stannite copper iron tin sulfide(100) slab, 13.5-Å-thick slab
functional: LDA
remark: not the ground state
magnetization M: 0.45 Bohr magnetons per atom

CsSbF4 [C2], O substituting for F (1-fold site), 1 in 16
functional: SevenNet-0 (machine-learned potential)
substitutional energy: 2.17 eV